Computed values

According to HSE06 on r2SCAN geometries, an O atom (bonded to 4 Zn; 3.19 Å from the defect) at an O vacancy (charge 0; the missing O was bonded to 1 Ga and 2 Zn; nearest metals Ga at 1.5 Å, Zn at 1.5 Å, Zn at 1.9 Å, Ga at 3.0 Å and Zn at 3.3 Å) in amorphous gallium-zinc oxide (1:2 Ga:Zn) (remark: such values missed their lab check; a learned potential made the glass) has a C_Q (e²qQ/h) of ¹⁷O of 0.49 MHz.